## InGaZnO4 (amorphous, low density, 4.75 g/cm³), O atom (bonded to 2 In and 2 Zn; 3.16 Å from the defect) at interstitial H (charge -1; as H on metal; nearest metals In at 1.9 Å, Zn at 1.9 Å, In at 2.3 Å, Ga at 3.1 Å and In at 3.3 Å)
LAK on r2SCAN geometries results
remark: such values missed their lab check; a learned potential made the glass; usually not the lowest form at this charge; includes a lasting rearrangement of the glass
¹⁷O quadrupole coupling constant (C_Q): -3.04 MHz